First-principles data

MACE-MPA-0 (machine-learned potential) predicts that Sr2HfZrO6 (C2/m) has a bulk modulus B of 154 GPa.
PET-OMAD-S+D3(BJ) (machine-learned potential) predicts that trigonal GaAl₂In₉Te₃Se₉ (P31m, No. 157) has a bulk modulus B of 34 GPa.
MACE-MPA-0 (machine-learned potential) gives In2Ga4ScAlO12 (P1) a bulk modulus B of 130 GPa.
Stillinger-Weber (force field) gives Cd6ZnHgSe8 (P1) a bulk modulus B of 55 GPa.
DFT (LDA) predicts that KAuCl4 (I4/mcm) has a bulk modulus B of 22 GPa.
SevenNet-l3i5 (machine-learned potential) predicts that tetragonal NiCo₂Fe₃ (P4/mmm, No. 123) has a bulk modulus B of 196 GPa.
PET-OMAD-S (machine-learned potential) gives tetragonal KCs₃Cl₂I₂ (I4/mmm, No. 139) a bulk modulus B of 13 GPa.
DFT (PBEsol) predicts that orthorhombic Ti₂CSi (Pmc2₁, No. 26) has a bulk modulus B of 203 GPa.
MACE-MPA-0+D3(BJ) (machine-learned potential) gives Mg2HfZrTi2O10 (Cm) a bulk modulus B of 146 GPa.
DFT (r2SCAN) gives rhombohedral GaLuO₃ (R3c, No. 161) a bulk modulus B of 162 GPa.
MACE-MPA-0 (machine-learned potential) predicts that orthorhombic Al₄TaTi (Amm2, No. 38) has a bulk modulus B of 145 GPa.
PET-OMAD-S+D3(BJ) (machine-learned potential) gives monoclinic SnGeSb₄Se₈ (Cm, No. 8) a bulk modulus B of 39 GPa.
PET-OMat-S (machine-learned potential) predicts that AlGa5As2Sb4 (C222) has a bulk modulus B of 48 GPa.
MACE-MPA-0 (machine-learned potential) predicts that LaYScTl9 (P3m1) has a bulk modulus B of 45 GPa.
PET-OMat-S (machine-learned potential) gives orthorhombic Sn₃Co₂Fe (Pmma, No. 51) a bulk modulus B of 100 GPa.
PET-OMat-S (machine-learned potential) predicts that rhombohedral In₂PAs (R-3m, No. 166) has a bulk modulus B of 60 GPa.
PET-OMat-S (machine-learned potential) gives monoclinic CoRuSi₂ (P2₁, No. 4) a bulk modulus B of 204 GPa.
PET-OMat-S (machine-learned potential) predicts that orthorhombic NiFeSi (Cmcm, No. 63) (remark: not the ground state) has a bulk modulus B of 185 GPa.
MACE-MPA-0 (machine-learned potential) gives rhombohedral InSc₃O₆ (R3, No. 146) a bulk modulus B of 164 GPa.
MACE-MPA-0+D3(BJ) (machine-learned potential) gives monoclinic BiSb₃SeTe₅ (Cm, No. 8) a bulk modulus B of 33 GPa.
MACE-MPA-0 (machine-learned potential) predicts that monoclinic PbBiBa₂O₆ (C2/m, No. 12) has a bulk modulus B of 98 GPa.
PBE+D3(BJ) gives monoclinic GaAl₂In₃Se₆ (Cm, No. 8) a bulk modulus B of 29 GPa.
PET-OMat-S+D3(BJ) (machine-learned potential) predicts that SrCdGeTe4 (P-42m) has a bulk modulus B of 26 GPa.
PET-OMat-S+D3(BJ) (machine-learned potential) gives trigonal Hg₅MgCd₆S₆Te₆ (P31m, No. 157) a bulk modulus B of 46 GPa.